LaCo<sub>2</sub>Si<sub>2</sub> (Fmmm, orthorhombic)
functional: r2SCAN+rVV10
density of states within about 0.4 eV of the Fermi level: 0.668 states/eV per atom

ZrNbAl4 (F-43m)
functional: r²SCAN
density of states within about 0.4 eV of the Fermi level: 0.402 states/eV per atom

Sn<sub>5</sub>Ge<sub>4</sub>Si<sub>3</sub> (Cm, monoclinic)
functional: r2SCAN+SOC
density of states within about 0.4 eV of the Fermi level: 0.124 states/eV per atom

IrRuO<sub>4</sub> (Cmmm, orthorhombic), 1/1 superlattice
functional: r2SCAN+D3(BJ)
density of states within about 0.4 eV of the Fermi level: 0.451 states/eV per atom
Drude plasma energy (mean over directions): 3.484 eV
resistivity times mean free path, ρλ (mean over directions): 13.88 10⁻¹⁶ Ω m²

MgMnPt<sub>2</sub> (Pmmm, orthorhombic), under 4.5 GPa
functional: HSE12
density of states within about 0.4 eV of the Fermi level: 0.189 states/eV per atom
largest spin moment on one atom: 4.456 μB

Ca<sub>2</sub>Pd<sub>2</sub>CoNiP<sub>4</sub> (C222, orthorhombic)
functional: r²SCAN
density of states within about 0.4 eV of the Fermi level: 0.446 states/eV per atom
spin polarisation near the Fermi level: -17.12 %
highest zone-centre vibration of the computed cell: 383.9 cm⁻¹
largest spin moment on one atom: 1.391 μB
energy of mixing from CaPdNiP2 and CaPdCoP2 in the I-4m2 structure: 4.518 meV/atom

TiMo3S4Te4 (P3m1), +0.5% uniaxial strain along [11-20]
functional: r2SCAN+D3(BJ)
density of states within about 0.4 eV of the Fermi level: 0.328 states/eV per atom
energy relative to the unstrained cell: 0.165 meV/atom
uniaxial stress, positive in tension: 0.557 GPa

InGa<sub>5</sub>N<sub>4</sub>As<sub>2</sub> (P1, triclinic)
functional: r2SCAN+SOC
density of states within about 0.4 eV of the Fermi level: 0.037 states/eV per atom